First-principles data

With DFT-r2SCAN, we obtain for LiYb2In3 (P3m1) a volume of 25.6 Å³/atom.